According to SG4, Sc₅GeS₅ (C2/m) has a density of states within about 0.4 eV of the Fermi energy of 0.223 states/eV per atom.

At the PBEsol+DMFT level, PdNiSn4 (P4/mmm) shows a calculated bandgap energy of 0.0 eV.

According to LAK, Al₆N₅P (R3) has an onset energy of strong light absorption (abs. coeff. 10/μm) of 4.960 eV, a reflectance at 589 nm of 14.71 %, a real refractive index (589 nm) of 2.244, an absorption index k at 589 nm of 0.000, a real refractive index (193 nm) of 2.803 and an absorption index k at 193 nm of 0.849.

At the HSE level, the (11-20) surface of Cd2Zn3STe4 (R3m) (4.3 Å film) shows an ionization potential (IP) of 6.1 eV.

At the r2SCAN+SOC level, MgGa₂GeN₄ (I-42m) shows a calculated bandgap energy of 2.6 eV.

At the r²SCAN level, a neutral Ce vacancy in rock-salt cerium mononitride (32 atoms per supercell) (remark: doubtful: the cells may be in different spin or electronic states, so their differences needn't come from the stated change) shows a cell spin magnetic moment of 9.086 μ_B.

According to r2SCAN+SOC, the (11-20) surface plane of AgCu₂ (P3₁12) (8.4 Å thick) has a calculated bandgap energy of 0.0 eV.

According to HSE, HfTiZr₈In₂ (C2/m) has a density of states within about 0.4 eV of the Fermi energy of 0.894 states/eV per atom and an energy of mixing ΔE_mix (reference states: HfZr₄In and TiZr₄In, both in space group Cmmm) of 2.539 meV atom⁻¹.